Calculated properties

When Ho3Al5O12 [Ia-3d] is calculated with r2SCAN meta-GGA, the dimensionless Fröhlich coupling strength for electrons is 2.91, the binding energy of the electron polaron is 224 meV, the electron polaron mass is 1.9 m_0, the hole–LO-phonon Fröhlich coupling αh is 4.17, the polaron binding energy Ep (holes) is 326 meV and the h⁺ polaron eff. mass is 6.7 m_0.